Simulation summary

| compound | system | theory | remark | net s spin on the atom (in its PAW sphere) [electrons] | net p spin on the atom (in its PAW sphere) [electrons] | net d spin on the atom (in its PAW sphere) [electrons] |
|---|---|---|---|---|---|---|
| Ga2O3 (amorphous) | Ga atom (neighbours O at 1.93, 1.94, 1.95 and 2.09 Å; nearest metal Ga at 2.97 Å; 1.82 Å from the defect) with the most spin in its sphere at an O vacancy holding one H (charge 0; as H on metal; the missing O was bonded to 3 Ga; nearest metals Ga at 1.6 Å, Ga at 1.8 Å, Ga at 2.3 Å, Ga at 3.3 Å and Ga at 3.7 Å) | LAK on r2SCAN geometries | a learned potential made the glass; this form is never the stable one in HSE06 | 0.148 | 0.093 | 0.007 |